Relaxed structures from a DFT study of these cases:
- O on N's site with added H near the interface of Si3N4 on the polar faces of GaN
- O on N's site near the interface of Si3N4 on the polar faces of GaN

They can include metastable forms and reference structures, such as a clean host or a free molecule. Learned potentials proposed many of the starting structures, and made any amorphous part.

A periodic cell (Ga75H22N145OSi50, charge +2), relaxed in r2SCAN:
293
Lattice="11.4786 0 0 -0.4415 11.4701 0 -0.2932 -0.2245 23.9293" pbc="T T T"
H 7.217 10.313 0.025
N 10.157 1.234 0.445
N 0.03 6.624 0.55
N 9.181 4.402 0.686
N 6.988 1.968 0.801
N 3.835 2.713 0.836
N 0.76 3.562 0.835
N 6.127 4.982 0.758
N 2.164 8.854 0.83
N 10.532 9.632 0.801
N 4.299 11.091 0.78
N 1.682 0.432 0.864
N 3.054 5.773 0.871
N 8.299 7.352 0.931
N 5.26 8.078 0.885
N 7.408 10.406 1.014
Ga 8.733 2.502 1.23
Ga 0.396 1.684 1.346
Ga 10.129 7.819 1.319
Ga 9.215 10.985 1.278
Ga 6.515 0.279 1.435
Ga 3.378 0.905 1.442
Ga 5.684 3.175 1.391
Ga 10.947 4.866 1.406
Ga 7.838 5.551 1.445
Ga 4.752 6.259 1.397
Ga 1.782 7.024 1.35
Ga 0.847 10.18 1.36
Ga 2.579 4.08 1.453
Ga 6.99 8.614 1.541
Ga 3.918 9.339 1.478
N 0.349 1.74 3.335
N 8.789 2.503 3.264
N 10.962 4.827 3.336
N 1.691 7.087 3.349
N 10.096 7.839 3.334
N 9.204 10.939 3.308
N 6.522 0.199 3.396
N 3.469 0.947 3.401
N 5.648 3.259 3.361
N 2.565 3.999 3.403
N 7.868 5.544 3.374
N 4.812 6.316 3.377
N 3.905 9.364 3.404
N 0.808 10.12 3.386
N 6.993 8.611 3.455
Ga 10.515 9.648 3.8
Ga 7.004 1.998 3.943
Ga 1.682 0.466 3.969
Ga 10.086 1.255 3.974
Ga 3.899 2.735 4.016
Ga 0.804 3.506 3.987
Ga 9.204 4.263 3.966
Ga 6.091 5.023 4.005
Ga 3.027 5.798 3.966
Ga -0.038 6.58 3.993
Ga 8.319 7.322 3.991
Ga 5.219 8.078 4.043
Ga 2.132 8.849 4.008
Ga 7.425 10.425 3.985
Ga 4.335 11.158 4.044
N 10.089 1.245 5.945
N 7.002 1.987 5.924
N 0.813 3.496 5.948
N 9.212 4.278 5.925
N 3.022 5.8 5.94
N 7.422 10.413 5.944
N 1.692 0.466 5.953
N 3.9 2.745 5.971
N 6.105 5.026 5.952
N -0.046 6.548 5.96
N 8.318 7.328 5.954
N 5.232 8.088 5.983
N 2.154 8.859 5.961
N 4.331 11.157 5.993
N 10.529 9.618 6.136
Ga 10.075 7.735 6.505
Ga 6.53 0.222 6.597
Ga 3.457 0.98 6.619
Ga 0.382 1.729 6.629
Ga 8.745 2.51 6.581
Ga 5.666 3.241 6.587
Ga 2.578 4.02 6.597
Ga 10.981 4.748 6.584
Ga 7.861 5.525 6.554
Ga 4.782 6.293 6.594
Ga 1.732 7.076 6.591
Ga 6.99 8.627 6.574
Ga 3.919 9.367 6.611
Ga 0.944 10.178 6.619
Ga 9.098 11.017 6.597
H 10.478 9.669 7.163
N 8.756 2.494 8.532
N 5.667 3.235 8.537
N 10.986 4.789 8.534
N 7.885 5.562 8.49
N 4.79 6.29 8.54
N 1.712 7.096 8.529
O 10.103 7.872 8.522
N 7.009 8.631 8.513
N 3.894 9.356 8.547
N 6.55 0.192 8.556
N 3.447 0.965 8.572
N 0.386 1.722 8.597
N 2.575 4.018 8.555
N 0.814 10.135 8.595
N 9.216 10.895 8.564
Ga 9.202 4.292 9.139
Ga 8.262 7.327 9.14
Ga 5.227 8.08 9.149
Ga 10.082 1.244 9.211
Ga 6.987 1.979 9.196
Ga 3.899 2.752 9.225
Ga 6.118 5.009 9.165
Ga 3.023 5.793 9.206
Ga 0 6.542 9.16
Ga 2.15 8.855 9.247
Ga 7.433 10.401 9.212
Ga 4.32 11.141 9.187
Ga 1.721 0.456 9.3
Ga 0.841 3.505 9.254
Ga 10.579 9.803 9.405
N -0.064 6.644 11.046
N 8.36 7.384 11.022
N 10.061 1.24 11.14
N 9.2 4.343 11.051
N 6.145 4.987 11.107
N 3.004 5.803 11.142
N 5.252 8.047 11.074
N 4.277 11.094 11.115
N 6.994 1.964 11.155
N 3.897 2.757 11.171
N 0.828 3.528 11.24
N 2.152 8.833 11.187
N 7.431 10.398 11.165
N 1.714 0.424 11.263
N 10.553 9.75 11.345
Ga 6.471 0.163 11.729
Ga 8.77 2.568 11.709
Ga 10.96 4.863 11.67
Ga 7.871 5.62 11.729
Ga 4.799 6.252 11.716
Ga 6.999 8.591 11.716
Ga 5.667 3.216 11.791
Ga 1.684 7.052 11.831
Ga 10.095 7.894 11.752
Ga 3.943 9.285 11.771
Ga 3.488 0.966 11.878
Ga 0.351 1.711 11.866
Ga 2.608 4.051 11.938
Ga 9.105 11.021 11.926
Ga 0.961 10.11 12.052
H 3.703 1.099 13.446
H 0.21 1.501 13.396
N 6.11 0.006 13.556
N 8.954 2.951 13.551
N 10.802 5.202 13.586
N 8.092 5.777 13.63
N 5.02 6.1 13.602
N 10.003 7.821 13.633
N 6.991 8.276 13.59
N 1.405 7.127 13.738
N 4.067 8.682 13.743
N 2.957 4.277 13.8
N 9.04 -0.016 13.935
N 5.587 3.13 13.868
H -0.008 4.535 14.013
N 1.573 9.813 13.961
H 6.559 3.384 14.088
Si 9.157 4.572 14.09
H 4.27 9.615 14.138
Si 8.406 7.42 14.161
Si 5.502 7.606 14.203
Si -0.211 6.836 14.278
Si 4.562 4.647 14.365
H 0.457 2.652 14.461
Si 2.392 8.33 14.491
H 9.338 10.963 14.499
Si 5.622 1.332 14.603
Si 6.968 11.168 14.627
Si 8.849 1.718 14.721
N 0.556 3.404 15.147
N 7.276 1.368 15.289
Si 2.181 3.903 15.273
Si 0.899 10.597 15.259
N 1.527 0.803 15.504
N 10.673 10.641 15.676
N 3.377 2.735 15.846
N 9.211 4.324 15.752
N 4.667 0.457 15.906
N 10.11 1.834 15.909
N 5.7 7.644 15.908
N 8.474 7.855 15.859
N 6.596 10.166 15.929
N -0.382 6.785 16.019
N 4.717 4.829 16.091
Si 10.623 3.458 16.18
N 2.811 8.036 16.169
Si -0.094 0.799 16.288
Si 3.027 1.174 16.281
H 9.04 5.106 16.372
N 1.959 5.253 16.397
Si 7.044 8.581 16.451
Si 9.809 7.578 16.906
Si 4.381 7.921 16.907
N 1.292 10.018 16.893
Si 5.278 10.858 16.927
Si 4.546 3.336 16.987
H 6.44 2.065 17.081
Si 3.452 5.389 17.207
Si 0.508 5.747 17.16
Si -0.362 10.189 17.3
N 4.252 9.571 17.531
N 11.082 4.204 17.619
Si 2.515 9.163 17.608
N 5.702 2.356 17.727
H 6.812 6.039 17.845
N 2.597 1.346 17.927
N 10.306 8.908 17.944
N -0.138 0.307 18.005
N 9.4 6.426 18.091
N 4.068 6.693 18.105
N 6.859 0.111 18.177
N 3.5 3.996 18.2
N 7.09 8.759 18.159
H 2.053 0.603 18.34
N 0.609 6.742 18.593
H 8.743 2.133 18.659
Si 7.93 5.983 18.801
Si 2.674 2.724 18.936
Si 7.378 10.352 18.887
N 9.648 2.197 19.121
Si 10.067 3.878 19.058
Si 5.919 1.265 19.158
N 8.36 4.417 19.341
N 2.112 8.845 19.34
Si 10.365 0.676 19.416
Si 10.57 6.504 19.376
N 8.984 10.664 19.508
Si 10.116 9.289 19.65
Si 6.506 8.115 19.724
Si 4.281 6.269 19.83
Si 1.611 7.262 19.944
N 4.983 -0.078 19.959
N 1.302 3.02 19.968
N 3.816 2.291 20.122
N 10.933 4.971 20.083
N 5.433 4.894 20.174
N 2.569 5.853 20.277
N 7.502 6.853 20.256
N 9.903 7.763 20.324
N 4.898 7.916 20.279
N 6.646 9.744 20.325
N 6.404 2.463 20.377
Si 7.118 4.028 20.436
N 2.146 0.311 20.509
Si 1.133 4.648 20.612
N -0.024 9.88 20.607
Si 1.721 10.057 20.587
Si 3.779 0.732 20.795
Si 4.899 3.359 20.755
Si 4.785 9.724 20.808
N 10.991 0.931 21.135
Si 1.134 1.59 21.051
H -0.384 10.694 21.121
Si 8.697 7.368 21.474
H 0.168 8.229 21.526
N 0.709 7.365 21.57
N 3.14 9.866 21.685
Si 7.265 10.085 21.921
N 8.366 0.278 22.148
N 7.364 4.297 22.177
N 0.78 4.824 22.327
N 8.213 8.739 22.341
N 4.515 3.634 22.415
N 9.549 6.023 22.373
N 5.536 10.137 22.416
H 7.558 0.829 22.462
N 4.078 0.933 22.476
Si 9.803 1.257 22.478
N 1.672 2.289 22.543
N 10.119 3.029 22.523
H 5.495 6.126 22.565
Si -0.161 6.231 22.638
Si 8.969 4.393 22.83
Si 5.785 4.724 22.93
Si 3.427 2.402 23.038
Si 0.381 3.346 23.036
Si 4.052 10.821 22.952
H 1.929 8.629 23.736
H 10.163 9.385 23.707
H 7.956 7.287 23.848
H 5.005 7.91 23.793

A periodic cell (Ga75H22N145OSi50, charge +2), relaxed in r2SCAN:
293
Lattice="11.4786 0 0 -0.4415 11.4701 0 -0.2932 -0.2245 23.9293" pbc="T T T"
H 7.19 10.291 0.017
N 10.158 1.23 0.432
N 0.034 6.62 0.538
N 9.186 4.399 0.688
N 6.993 1.964 0.804
N 3.842 2.714 0.831
N 0.762 3.567 0.832
N 6.133 4.977 0.761
N 10.544 9.63 0.811
N 4.309 11.09 0.772
N 3.067 5.762 0.861
N 8.297 7.345 0.918
N 5.273 8.068 0.879
N 2.163 8.854 0.86
N 1.681 0.425 0.955
N 7.405 10.396 1
Ga 8.737 2.5 1.237
Ga 0.379 1.698 1.338
Ga 1.785 7.004 1.33
Ga 10.127 7.813 1.307
Ga 9.213 10.979 1.27
Ga 6.529 0.274 1.44
Ga 3.406 0.908 1.429
Ga 5.692 3.174 1.397
Ga 10.949 4.869 1.411
Ga 4.76 6.253 1.4
Ga 0.839 10.168 1.412
Ga 2.584 4.074 1.455
Ga 7.843 5.55 1.451
Ga 7.002 8.608 1.549
Ga 3.941 9.336 1.456
N 0.327 1.771 3.319
N 8.793 2.502 3.269
N 10.963 4.833 3.341
N 1.691 7.051 3.327
N 10.095 7.818 3.288
N 9.197 10.951 3.267
N 6.531 0.197 3.4
N 3.509 0.959 3.385
N 5.658 3.262 3.366
N 2.57 3.988 3.406
N 7.873 5.542 3.38
N 4.817 6.314 3.381
N 3.943 9.362 3.381
N 7.012 8.609 3.462
N 0.813 10.114 3.494
Ga 1.704 0.549 3.863
Ga 2.204 8.782 3.929
Ga 10.435 9.62 3.876
Ga 10.08 1.24 3.983
Ga 7.011 1.997 3.95
Ga 3.916 2.74 4.027
Ga 0.799 3.523 3.996
Ga 9.208 4.26 3.974
Ga 6.102 5.024 4.013
Ga 3.035 5.783 3.971
Ga -0.052 6.592 3.998
Ga 8.34 7.316 4.004
Ga 5.245 8.072 4.05
Ga 7.442 10.43 3.998
Ga 4.351 11.156 4.048
Ga 0.825 10.149 5.843
N 1.699 0.503 5.895
N 7.007 1.984 5.929
N 9.216 4.268 5.933
N 3.022 5.8 5.945
N 2.171 8.836 5.91
N 10.483 9.627 5.894
N 10.096 1.212 5.957
N 3.902 2.737 5.981
N 0.808 3.506 5.958
N 6.114 5.03 5.96
N -0.063 6.583 5.972
N 8.345 7.34 5.97
N 5.228 8.095 5.989
N 7.457 10.414 5.959
N 4.339 11.155 5.996
Ga 10.102 7.86 6.526
Ga 6.558 0.211 6.598
Ga 3.451 0.962 6.623
Ga 0.374 1.728 6.625
Ga 8.759 2.486 6.584
Ga 5.674 3.24 6.591
Ga 2.579 4.017 6.601
Ga 10.976 4.774 6.586
Ga 7.88 5.536 6.556
Ga 4.786 6.296 6.596
Ga 1.721 7.075 6.588
Ga 6.999 8.63 6.57
Ga 3.906 9.375 6.614
Ga 9.208 10.916 6.614
H 0.723 10.178 7.86
N 8.762 2.489 8.538
N 5.669 3.235 8.542
N 10.986 4.799 8.539
N 7.89 5.563 8.495
N 4.79 6.291 8.544
N 1.713 7.102 8.531
O 10.112 7.91 8.55
N 7.007 8.631 8.517
N 6.544 0.192 8.561
N 3.436 0.961 8.581
N 0.391 1.718 8.603
N 2.575 4.017 8.561
N 3.888 9.356 8.552
N 9.218 10.886 8.579
N 0.802 10.135 8.867
Ga 9.203 4.289 9.141
Ga 8.259 7.326 9.144
Ga 10.083 1.232 9.216
Ga 6.991 1.978 9.198
Ga 3.904 2.752 9.228
Ga 6.122 5.01 9.165
Ga 3.025 5.79 9.208
Ga 0 6.55 9.168
Ga 5.232 8.082 9.152
Ga 7.429 10.404 9.21
Ga 4.316 11.143 9.195
Ga 0.837 3.511 9.255
Ga 2.186 8.821 9.297
Ga 1.728 0.509 9.375
Ga 10.493 9.757 9.444
N 8.363 7.383 11.028
N 10.063 1.235 11.148
N 9.201 4.341 11.054
N 6.146 4.988 11.108
N 3.005 5.802 11.145
N -0.061 6.647 11.056
N 5.252 8.05 11.08
N 4.274 11.095 11.125
N 6.995 1.963 11.157
N 3.9 2.757 11.177
N 0.827 3.529 11.244
N 2.163 8.826 11.224
N 7.432 10.397 11.167
N 1.72 0.442 11.325
N 10.538 9.746 11.387
Ga 6.474 0.162 11.731
Ga 8.772 2.565 11.711
Ga 10.959 4.865 11.673
Ga 7.873 5.618 11.732
Ga 4.8 6.253 11.718
Ga 7.001 8.591 11.721
Ga 5.672 3.219 11.794
Ga 10.093 7.889 11.775
Ga 3.952 9.288 11.796
Ga 3.503 0.974 11.906
Ga 0.34 1.722 11.894
Ga 2.609 4.05 11.941
Ga 1.687 7.043 11.85
Ga 9.101 11.02 11.945
Ga 0.954 10.106 12.071
H 0.173 1.523 13.421
H 3.769 1.125 13.474
N 6.111 -0.006 13.556
N 8.95 2.947 13.555
N 10.802 5.194 13.592
N 8.09 5.771 13.634
N 5.018 6.098 13.604
N 6.993 8.27 13.596
N 10.004 7.809 13.651
N 2.957 4.272 13.804
N 1.407 7.118 13.754
N 4.071 8.679 13.759
N 9.037 -0.018 13.945
N 5.589 3.131 13.867
H -0.008 4.525 14.016
N 1.576 9.807 13.973
H 6.56 3.382 14.093
Si 9.156 4.567 14.094
Si 8.405 7.412 14.17
Si 5.504 7.601 14.21
H 4.274 9.609 14.162
Si -0.209 6.825 14.29
Si 4.564 4.643 14.366
H 0.455 2.651 14.469
Si 2.393 8.325 14.502
H 9.335 10.961 14.508
Si 5.606 1.324 14.593
Si 6.965 11.167 14.633
Si 8.842 1.716 14.727
N 0.557 3.4 15.157
N 7.265 1.366 15.287
Si 2.182 3.899 15.278
Si 0.9 10.593 15.267
N 1.527 0.801 15.505
N 10.674 10.637 15.681
N 3.379 2.73 15.848
N 9.21 4.321 15.757
N 4.663 0.447 15.908
N 10.106 1.831 15.914
N 5.702 7.638 15.915
N 8.474 7.848 15.867
N 6.595 10.161 15.932
N -0.381 6.778 16.028
N 4.719 4.825 16.092
Si 10.622 3.454 16.186
N 2.812 8.032 16.18
Si -0.096 0.797 16.29
Si 3.027 1.169 16.284
H 9.039 5.102 16.376
N 1.962 5.249 16.402
Si 7.045 8.577 16.455
Si 9.811 7.574 16.912
Si 4.384 7.917 16.914
N 1.294 10.018 16.901
Si 5.278 10.854 16.93
Si 4.548 3.332 16.988
H 6.438 2.055 17.076
Si 3.456 5.385 17.21
Si 0.511 5.741 17.167
Si -0.361 10.187 17.305
N 4.254 9.567 17.537
N 11.083 4.2 17.624
Si 2.517 9.161 17.613
N 5.704 2.35 17.726
H 6.815 6.035 17.848
N 2.597 1.342 17.929
N 10.309 8.905 17.948
N -0.138 0.306 18.007
N 9.403 6.422 18.097
N 4.073 6.688 18.109
N 6.863 0.108 18.177
N 3.504 3.991 18.202
N 7.093 8.755 18.162
H 2.051 0.601 18.342
N 0.613 6.738 18.598
H 8.745 2.131 18.659
Si 7.932 5.98 18.805
Si 2.676 2.721 18.938
Si 7.381 10.349 18.888
N 9.648 2.195 19.125
Si 10.068 3.875 19.062
Si 5.924 1.262 19.157
N 8.363 4.415 19.345
N 2.115 8.841 19.343
Si 10.365 0.674 19.418
Si 10.573 6.501 19.38
N 8.987 10.66 19.51
Si 6.509 8.113 19.727
Si 10.118 9.286 19.653
Si 4.285 6.266 19.833
Si 1.615 7.259 19.947
N 4.986 -0.079 19.958
N 1.305 3.017 19.97
N 3.816 2.29 20.125
N 10.936 4.968 20.086
N 5.437 4.892 20.175
N 2.574 5.849 20.278
N 7.505 6.851 20.259
N 9.908 7.76 20.327
N 4.901 7.913 20.281
N 6.649 9.742 20.325
N 6.406 2.461 20.377
Si 7.121 4.025 20.439
N 2.148 0.308 20.51
Si 1.137 4.645 20.611
N -0.021 9.878 20.61
Si 1.724 10.054 20.589
Si 3.781 0.73 20.793
Si 4.902 3.357 20.754
Si 4.79 9.722 20.806
N 10.993 0.928 21.135
Si 1.135 1.587 21.052
H -0.381 10.694 21.121
Si 8.7 7.367 21.476
H 0.171 8.226 21.527
N 0.714 7.362 21.571
N 3.144 9.865 21.685
Si 7.272 10.086 21.919
N 8.366 0.281 22.141
N 7.366 4.292 22.18
N 0.787 4.821 22.324
N 8.218 8.741 22.338
N 4.519 3.633 22.413
N 9.551 6.019 22.37
N 5.541 10.137 22.412
H 7.557 0.83 22.454
N 4.079 0.933 22.474
Si 9.803 1.259 22.475
N 1.671 2.279 22.549
N 10.122 3.03 22.52
H 5.499 6.122 22.568
Si -0.159 6.226 22.633
Si 8.971 4.391 22.833
Si 5.789 4.721 22.933
Si 4.061 10.821 22.946
Si 3.432 2.404 23.035
Si 0.382 3.346 23.034
H 10.223 9.399 23.715
H 7.938 7.277 23.836
H 5.031 7.891 23.788
H 1.9 8.654 23.764

A periodic cell (Ga75H22N145OSi50, charge +1, net moment 1 μB), relaxed in r2SCAN:
293
Lattice="11.4786 0 0 -0.4415 11.4701 0 -0.2932 -0.2245 23.9293" pbc="T T T"
H 7.248 10.327 0.015
N 10.164 1.226 0.444
N 0.033 6.622 0.539
N 9.184 4.393 0.676
N 6.994 1.959 0.792
N 3.84 2.706 0.837
N 0.766 3.555 0.831
N 6.129 4.972 0.757
N 2.169 8.856 0.818
N 10.539 9.629 0.778
N 4.304 11.088 0.781
N 1.687 0.427 0.853
N 3.057 5.765 0.905
N 8.299 7.347 0.917
N 5.257 8.075 0.876
N 7.42 10.407 1.006
Ga 8.738 2.487 1.252
Ga 10.129 7.834 1.338
Ga 9.235 10.966 1.319
Ga 0.397 1.671 1.363
Ga 5.695 3.162 1.408
Ga 10.947 4.858 1.406
Ga 7.848 5.547 1.444
Ga 4.776 6.261 1.41
Ga 1.772 7.041 1.355
Ga 0.837 10.173 1.386
Ga 6.531 0.27 1.453
Ga 3.379 0.893 1.46
Ga 2.575 4.052 1.47
Ga 6.994 8.618 1.534
Ga 3.916 9.337 1.49
N 0.358 1.724 3.338
N 8.799 2.487 3.27
N 10.968 4.804 3.319
N 1.709 7.084 3.328
N 10.104 7.828 3.302
N 9.225 10.922 3.301
N 6.535 0.186 3.403
N 3.471 0.935 3.408
N 5.652 3.244 3.365
N 2.571 3.994 3.404
N 7.869 5.522 3.358
N 4.814 6.307 3.372
N 6.99 8.612 3.437
N 3.905 9.357 3.409
N 0.81 10.11 3.36
Ga 1.681 0.434 3.999
Ga 10.094 1.221 4
Ga 7.014 1.984 3.963
Ga 3.902 2.72 4.03
Ga 0.802 3.49 3.999
Ga 9.211 4.253 3.976
Ga 6.1 5.012 4.013
Ga 3.028 5.796 3.983
Ga -0.035 6.568 3.965
Ga 8.322 7.314 3.964
Ga 2.121 8.857 4.024
Ga 10.529 9.63 3.977
Ga 7.46 10.417 4.007
Ga 5.226 8.078 4.052
Ga 4.347 11.148 4.061
N 7.01 1.973 5.933
N 9.218 4.261 5.928
N 3.026 5.793 5.944
N -0.025 6.528 5.892
N 8.292 7.312 5.888
N 1.685 0.429 5.972
N 10.102 1.199 5.964
N 3.899 2.727 5.977
N 0.817 3.484 5.95
N 6.104 5.013 5.951
N 5.223 8.087 5.987
N 2.125 8.869 5.975
N 10.523 9.595 5.961
N 7.468 10.403 5.962
N 4.349 11.147 6.004
Ga 10.082 7.773 6.417
Ga 6.57 0.194 6.605
Ga 3.448 0.949 6.624
Ga 0.387 1.712 6.636
Ga 8.768 2.476 6.584
Ga 5.672 3.227 6.591
Ga 2.578 4.011 6.601
Ga 10.986 4.762 6.588
Ga 7.875 5.529 6.557
Ga 4.787 6.288 6.596
Ga 1.713 7.075 6.577
Ga 7.007 8.615 6.559
Ga 3.892 9.361 6.617
Ga 9.23 10.887 6.638
Ga 0.796 10.13 6.654
O 9.953 7.226 8.178
N 8.755 2.495 8.534
N 5.663 3.215 8.542
N 11.015 4.706 8.542
N 7.822 5.504 8.493
N 4.78 6.289 8.546
N 1.689 7.097 8.525
N 7.034 8.62 8.508
N 6.569 0.175 8.569
N 3.471 0.967 8.58
N 0.409 1.708 8.612
N 2.587 4.018 8.563
N 3.893 9.348 8.559
N 0.829 10.174 8.63
N 9.241 10.942 8.598
Ga 9.2 4.295 9.115
Ga -0.045 6.513 9.116
Ga 8.292 7.28 9.097
Ga 5.248 8.082 9.134
Ga 10.089 1.265 9.212
Ga 6.999 1.968 9.188
Ga 3.907 2.75 9.216
Ga 6.099 4.991 9.16
Ga 3.006 5.807 9.194
Ga 2.124 8.865 9.244
Ga 7.485 10.393 9.208
Ga 4.337 11.134 9.177
Ga 1.75 0.463 9.307
Ga 0.853 3.484 9.253
Ga 10.61 9.918 9.526
H 10.197 8.464 9.658
N 9.203 4.362 11.044
N -0.066 6.662 11.03
N 8.368 7.39 11.008
N 6.148 5 11.113
N 3.007 5.823 11.149
N 5.263 8.059 11.072
N 4.299 11.103 11.117
N 10.072 1.286 11.152
N 7.003 1.971 11.16
N 3.915 2.782 11.181
N 2.145 8.865 11.202
N 7.473 10.411 11.177
N 1.763 0.472 11.298
N 0.839 3.549 11.253
Ga 10.96 4.894 11.646
N 10.607 9.91 11.572
Ga 6.503 0.157 11.713
Ga 8.778 2.595 11.701
Ga 7.886 5.645 11.709
Ga 4.807 6.267 11.699
Ga 10.118 7.997 11.692
Ga 7.023 8.601 11.694
Ga 3.946 9.29 11.748
Ga 5.69 3.236 11.775
Ga 1.669 7.079 11.805
Ga 3.535 0.989 11.863
Ga 0.364 1.733 11.87
Ga 2.613 4.068 11.907
Ga 9.132 11.078 11.983
Ga 0.978 10.167 12.109
H 0.212 1.544 13.408
N 6.124 -0.017 13.543
H 3.876 1.164 13.461
N 8.936 2.965 13.559
N 10.795 5.21 13.58
N 8.079 5.787 13.63
N 5.011 6.109 13.604
N 10.004 7.817 13.609
N 6.994 8.285 13.583
N 1.414 7.129 13.739
N 4.075 8.679 13.745
N 2.979 4.271 13.819
N 5.595 3.147 13.872
N 9.033 0.018 13.971
H -0.017 4.541 13.992
N 1.616 9.822 14.002
H 6.571 3.381 14.093
Si 9.15 4.586 14.082
Si 8.414 7.43 14.141
H 4.277 9.618 14.123
Si 5.51 7.621 14.194
Si -0.218 6.845 14.258
Si 4.604 4.652 14.371
Si 5.586 1.317 14.544
H 0.454 2.676 14.451
Si 2.407 8.331 14.493
H 9.336 10.989 14.514
Si 6.965 11.185 14.633
Si 8.825 1.735 14.728
N 0.552 3.417 15.153
N 7.241 1.383 15.282
Si 2.16 3.934 15.294
Si 0.908 10.598 15.277
N 1.524 0.81 15.505
N 10.68 10.645 15.688
N 9.207 4.343 15.751
N 4.652 0.465 15.894
N 10.098 1.848 15.918
N 3.349 2.764 15.859
N 5.706 7.648 15.906
N 8.481 7.869 15.851
N 6.592 10.174 15.931
N -0.378 6.797 16.012
N 4.733 4.833 16.098
Si 10.613 3.472 16.178
N 2.817 8.035 16.18
Si -0.104 0.809 16.286
Si 3.026 1.176 16.268
H 9.046 5.131 16.364
N 1.964 5.274 16.407
Si 7.05 8.589 16.443
Si 9.813 7.591 16.898
Si 4.391 7.93 16.907
N 1.298 10.032 16.915
Si 5.277 10.869 16.919
Si 4.561 3.347 16.99
H 6.426 2.049 17.056
Si 3.463 5.402 17.211
Si 0.502 5.765 17.158
Si -0.357 10.201 17.312
N 4.255 9.581 17.529
N 11.084 4.216 17.616
Si 2.52 9.165 17.613
N 5.701 2.348 17.717
H 6.821 6.041 17.833
N 2.603 1.357 17.917
N 10.31 8.916 17.947
N -0.135 0.322 18.009
N 9.407 6.436 18.088
N 4.084 6.699 18.108
N 6.862 0.118 18.173
N 3.503 3.997 18.192
N 7.094 8.763 18.155
H 2.016 0.629 18.3
N 0.613 6.75 18.594
H 8.748 2.14 18.663
Si 7.936 5.989 18.792
Si 2.678 2.726 18.939
Si 7.38 10.356 18.883
N 9.651 2.205 19.125
Si 10.071 3.884 19.056
Si 5.923 1.266 19.156
N 8.365 4.424 19.335
N 2.122 8.842 19.343
Si 10.367 0.683 19.425
Si 10.573 6.512 19.376
N 8.986 10.67 19.506
Si 6.512 8.121 19.723
Si 10.117 9.293 19.651
Si 4.29 6.276 19.833
Si 1.615 7.264 19.948
N 4.987 -0.073 19.952
N 1.306 3.022 19.964
N 3.823 2.293 20.116
N 10.941 4.976 20.08
N 5.434 4.895 20.165
N 7.506 6.854 20.247
N 2.576 5.854 20.271
N 9.906 7.767 20.325
N 4.905 7.92 20.28
N 6.648 9.75 20.32
N 6.408 2.469 20.366
Si 7.124 4.033 20.434
N 2.151 0.315 20.498
Si 1.137 4.649 20.614
N -0.018 9.882 20.602
Si 1.727 10.059 20.585
Si 3.784 0.733 20.794
Si 4.903 3.361 20.756
Si 4.789 9.731 20.808
N 10.996 0.928 21.137
Si 1.137 1.588 21.051
H -0.378 10.697 21.118
Si 8.699 7.365 21.473
H 0.176 8.227 21.528
N 0.714 7.36 21.566
N 3.144 9.873 21.68
Si 7.268 10.088 21.92
N 8.369 0.279 22.147
N 7.368 4.295 22.171
N 0.788 4.822 22.327
N 8.21 8.738 22.324
N 4.516 3.633 22.412
N 9.552 6.016 22.36
N 5.537 10.141 22.408
H 7.57 0.818 22.502
N 4.085 0.933 22.47
Si 9.809 1.25 22.5
N 1.681 2.288 22.536
N 10.129 3.026 22.516
H 5.498 6.114 22.561
Si -0.16 6.229 22.646
Si 8.974 4.386 22.832
Si 5.792 4.715 22.937
Si 3.433 2.395 23.044
Si 0.385 3.34 23.038
Si 4.058 10.822 22.961
H 1.933 8.641 23.725
H 10.172 9.393 23.686
H 7.955 7.276 23.835
H 4.996 7.907 23.786
